First-principles data

We ran vdW-DF-cx on the chromium vanadium telluride CrVTe4 (space group P2/m) ([010]–[001] shear strain: +1.8%) and found that its average DOS within approximately ±0.2 eV of the Fermi level is 0.751 states/eV per atom, its near-EF spin polarization is 68.47 %, its largest single-site spin moment (m_max) is 2.732 μB, its elastic strain energy is 0.635 meV atom⁻¹ and its shear component of the stress tensor is 0.438 GPa.

We ran HSE06@PBE on GaB3N3P (space group Pmm2) (P = 8 GPa) and found that its calculated minimum direct energy gap is 2.579 eV.

We ran BLYP on the hafnium niobium vanadium nitride HfNb2V3N6 (space group P3m1) (under uniaxial strain of +2% in the [11-20] direction) and found that its average DOS within approximately ±0.4 eV of the Fermi level is 0.412 states/eV per atom.

We ran r2SCAN on BaSrHfPbO6 (space group F-43m) and found that its average volume per atom is 14.8 Å3/atom.

When the Ta-Al compound TaAl12 (space group Im-3) is calculated with PBE, the average DOS within approximately ±0.4 eV of the Fermi level is 0.464 states/eV per atom.

We ran GLLB-SC on HfZrO4 (space group Pmmn) (+1.5% biaxial strain in the (001) plane) and found that its calculated minimum direct energy gap is 7.098 eV.

We ran GLLB-SC on gahnite (ZnAl2O4) ((001) plane strained biaxially by +3%) and found that its me* is 0.38 m₀.

When the potassium bismuth niobium oxide KBiNb2O6 (space group Fm-3m) is calculated with LAK, the average DOS within approximately ±0.2 eV of the Fermi level is 0.377 states/eV per atom.